AuSiP (P6<sub>3</sub>mc)
functional: r2SCAN with the gap of HSE06, with independent particles
k (film, λ = 248 nm): 2.94
thin-film refractive index (n) at λ = 248 nm: 3.29

LiGaSiAs<sub>2</sub>Te (Cc)
functional: r2SCAN+rVV10
enthalpy of formation: -0.42 eV atom⁻¹

PbBi<sub>4</sub>Mg<sub>2</sub>Ti<sub>3</sub>O<sub>15</sub> (P1)
functional: HSE06
calculated band gap E<sub>g</sub>: 3.42 eV

Ba7Bi8O24 (R32)
functional: r²SCAN
mass per unit volume: 7.77 g/cm^3
energy above the convex hull of competing phases: 8 meV/atom
cohesive energy (E<sub>coh</sub>): 4.45 eV atom⁻¹
density of states at the Fermi level: 0.11 per eV per atom

Ta2B2N (P-6m2)
functional: PBEsol
shear modulus μ: 208 GPa
modulus of elasticity: 516 GPa

HP-Bi<sub>2</sub>O<sub>3</sub> (P31c)
functional: r2SCAN+rVV10
enthalpy of formation: -1.32 eV atom⁻¹
lab value: Bi2O3 (monoclinic, P21/c): formation enthalpy = -574 kJ/mol (298 K)

Zn4PdO5 (P42/mmc)
functional: r²SCAN
V/N: 12.0 Å^3/atom

W<sub>2</sub>SiSe<sub>2</sub>S<sub>4</sub> (P-3m1)
functional: optB86b-vdW
enthalpy of formation: -0.68 eV atom⁻¹

(01-18) Ge<sub>2</sub>Te<sub>3</sub> surface (R-3m)
functional: r2SCAN+rVV10
work function Φ: 4.95 eV

Mn3Co4As4 (P-43m)
functional: a learned potential, Reuss's bound at 300 K, on a structure that the potential relaxed and DFT didn't
MLIP-predicted bulk modulus (Reuss average) at 300 K: 101.8 GPa

(11-28) YGaAl surface (P6<sub>3</sub>/mmc)
functional: PBEsol
work function Φ: 3.63 eV

Au<sub>3</sub>Cr<sub>7</sub>O<sub>12</sub> (P6<sub>3</sub>/mcm)
functional: r2SCAN+U
K<sub>0</sub>: 173 GPa

HoSc2Fe9 (R-3m)
functional: r²SCAN
remark: 4f moments left out
largest atom-resolved magnetic moment: 2.64 Bohr magnetons
saturation magnetic polarisation J<sub>s</sub>: 1.26 T
magnitude of the spin polarisation of the Fermi-level density of states: 41 %
energy of the lowest non-ferromagnetic order relative to the ferromagnetic state: 96 meV per magnetic atom

In<sub>4</sub>S<sub>3</sub> (Pnma), temperature: 900, bands: hse06, carriers: holes, doping: 19
functional: r2SCAN's bands fitted to HSE06's (with spin-orbit coupling)
input bandgap (HSE06+SOC): 1.75 eV

LiGaTiGeO<sub>6</sub> (P1)
functional: r2SCAN, of the electrons alone, at long wavelengths
refractive index anisotropy (Δn): 0.256
real part of the refractive index: 2.015

TiV2B4 (Immm)
functional: r²SCAN
V/N: 8.8 Å^3/atom

YCrO4 (I41/a)
functional: LAK
remark: the magnetic order is undecided
net spin moment: 0.00 μB/atom

ZnSiO<sub>3</sub> (R3c)
functional: TASK
calculated band gap E<sub>g</sub>: 5.65 eV

(111) Cu<sub>2</sub>In<sub>3</sub>Sn surface (Fmm2)
functional: r²SCAN
surface energy per unit area: 0.58 J/m2

Ni<sub>2</sub>BeGa (P4/mmm), spin-orbit: if heavy
functional: phonons alone in r2SCAN, at 300 K
phonon-limited electrical resistivity at 300 K (r2SCAN, including any spin-orbit correction): 7.22 μΩ-cm
electronic mean free path ℓ at T = 300 K from r²SCAN, with any spin–orbit coupling correction included: 15.2 nm

HBr (Pnma)
functional: r2SCAN+D4
shear modulus μ: 4 GPa
modulus of elasticity: 10 GPa

BaZn<sub>13</sub> (Fm-3c)
functional: r²SCAN
shear modulus μ: 60 GPa
modulus of elasticity: 144 GPa

Hf<sub>4</sub>Ta<sub>3</sub>Mo<sub>4</sub>Os (P4/mmm)
functional: r²SCAN
K<sub>0</sub>: 189 GPa

(01-12) Pb<sub>3</sub>Rh<sub>2</sub>Se<sub>3</sub> surface (R-3)
functional: r2SCAN+rVV10
surface energy per unit area: 0.80 J/m2